At the DFT (LDA) level, Ga substituting for Si (site 3 of 4) in SnSi4Ge5 (space group Cm) (1 in 12) shows a lattice constant a of 13.19 Å, a unit-cell edge length b of 3.954 Å, a unit cell dimension c of 9.737 Å, an average distance from the dopant site to its 4 nearest neighbors of 2.415 Å and a relative change in volume per atom of 0.384 %.